DFT-LDA run on Hf3CN2 (001) surface (Immm), 14.5 Å film (remark: doubtful: it includes the strain energy of another functional's geometry) finished: specific surface energy = 3.1 J/m^2
DFT (PBE) run on CoNiSi4 (R-3m) finished: unit-cell parameter a = 3.803 Å, c-axis lattice parameter = 18.67 Å, D_calc = 4.899 g/cc, average distance from each atom to its closest neighbor = 2.311 Å, smallest interatomic separation = 2.296 Å
rev-vdW-DF2 run on BN (P-6m2), 2D form, 1 layer finished: enthalpy of formation = -1.3 eV atom⁻¹
DFT (PBEsol) run on In4GaTe5 (C2/m) finished: unit-cell parameter a = 14.26 Å, lattice parameter b = 4.292 Å, c-axis lattice parameter = 10.54 Å, D_calc = 6.907 g/cc, average distance from each atom to its closest neighbor = 3.013 Å, cell angle beta (conventional cell) = 119.6 deg
PBE+D3(BJ) run on HfZrS2Se2 (Cm), 2D form, 2 layers finished: average distance from each atom to its closest neighbor = 2.583 Å, thickness d from the bottommost to the topmost atom = 8.984 Å, average layer-to-layer distance = 5.932 Å
revTPSS run on NaSi2N3 (110) surface (Cmc21), 4.8 Å film (remark: doubtful: it includes the strain energy of another functional's geometry) finished: specific surface energy = 1.3 J/m^2
HSE06 hybrid DFT run on WMoO6 (P4mm), neutral antisite molybdenum on the tungsten sublattice, 32-atom cell finished: theoretical widest gap in the density of states around E_F = 1.102 eV, theoretical energy separation between the highest filled and lowest empty states = 1.102 eV
DFT (PBEsol) run on 4H-BaRuO3 (P63/mmc), neutral Ba vacancy (site 2 of 2), 40-atom cell finished: average outward movement of the atoms coordinating the defect site = 0.025 Å, greatest distance moved by any host atom = 0.138 Å
DFT (PBEsol) run on Pt2AuAg (C2/m) finished: bulk elastic modulus = 214 GPa
PET-OMAD-S+D3(BJ) (machine-learned potential) run on Al2PSb (11-20) surface (R3m), 10.3 Å film finished: specific surface energy = 0.9 J/m^2
DFT-LDA run on InGaSe3, lead incorporated on the indium sublattice in a sheet, 25% Pb finished: near-Fermi-level density of states (DOS, window half-width ≈ 0.4 eV) = 0.144 states/eV per atom
LAK run on Ru9Rh (P-6m2), palladium incorporated on the ruthenium sublattice (site 4 of 5), 2.78% Pd finished: near-Fermi-level density of states (DOS, window half-width ≈ 0.4 eV) = 0.882 states/eV per atom